Simulation summary

crystal	symmetry	system	method	remark	⁴⁵Sc hyperfine tensor eigenvalue closest to zero [MHz]	scandium-45 principal hyperfine parameter of second-largest magnitude [MHz]	largest-magnitude principal ⁴⁵Sc HFCC [MHz]	core-polarisation contribution to A_iso(⁴⁵Sc) [MHz]
alpha-quartz SiO2	P3221	Sc on Si's site, charge +1, spin 1, about C1 symmetry, nucleus: Sc with 5 O at 1.85 to 2.32 Å, part of the defect, 3.27 Å from the atom with the most spin	HSE06 hybrid DFT	transition-metal guests' couplings missed their lab check; a lower, rearranged state exists	-7.77	-8.29	-8.83	0.88